First-principles data

| formula | symmetry | functional | volume [Å³ per atom] |
|---|---|---|---|
| Fe2Ni | C2/m | r2SCAN | 11.5 |